Simulation summary

In1 Ni3 Sn2 in #191, Mg replacing In (Mg_In), on 1 of 6 sublattice sites
functional: PBEsol
energy of substitution: 0.0 eV

Pt1 Rh2 Sc1 in #123, Zr replacing Sc (Zr_Sc), on 1 of 8 sublattice sites
functional: r2SCAN
energy of substitution: -0.3 eV

Ba1 La2 Mg1 O5 in #71, Cs replacing Ba (Cs_Ba), on 1 of 5 sublattice sites
functional: r2SCAN
energy of substitution: 4.3 eV

chalcopyrite CdSiP2, Sb replacing Cd (Sb_Cd), on 1 of 8 sublattice sites
functional: r2SCAN+SOC
remark: doubtful
energy of substitution: 2.8 eV

MgCu2SiS4 in Pmn21, Mo substituting for Si, 1 in 4
functional: PBEsol
energy of substitution: 1.9 eV

Cd1 Te3 Zn2 in #9, Tl replacing Cd (Tl_Cd), on 1 of 6 sublattice sites
functional: TM
remark: doubtful: it includes the strain energy of another functional's geometry
energy of substitution: 1.2 eV

rhombohedral Ni3C, Cl replacing C (Cl_C), on 1 of 8 sublattice sites
functional: HSE06
remark: doubtful: it includes the strain energy of another functional's geometry
energy of substitution: 2.1 eV

CaCu2O3 in Pmmn, Ni substituting for Ca, 1 in 8
functional: r2SCAN
energy of substitution: 4.0 eV

Hg2 S3 Se3 Zn4 in #1, P replacing S (P_S) (site 2 of 3), on 1 of 6 sublattice sites
functional: r2SCAN+SOC
remark: doubtful: it includes the strain energy of another functional's geometry
energy of substitution: 1.8 eV

Bi2 Sb4 Se3 Te6 in #1, As replacing Se (As_Se) (next to 1 Bi and 5 Sb), on 1 of 6 sublattice sites
functional: HSE06+D3(BJ)
remark: doubtful: it includes the strain energy of another functional's geometry
energy of substitution: 1.2 eV

Al4PAs3 in P-4m2, Cd substituting for Al (next to 4 As), 1 in 16
functional: PBEsol
energy of substitution: 1.5 eV

Bi3 La7 N2 in #139, Fe replacing Bi (Fe_Bi) (9-fold site), on 1 of 6 sublattice sites
functional: PBEsol
energy of substitution: 3.6 eV